Crystal, Case, Method, Remark, "Relaxation energy (charge +1, from the geometry of charge +2) [eV]"
w-AlN, "C atom occupying an Al lattice site, net spin 1 μB at charge +2 and 0 μB at charge +1", HSE06, such values missed their lab check, 1.42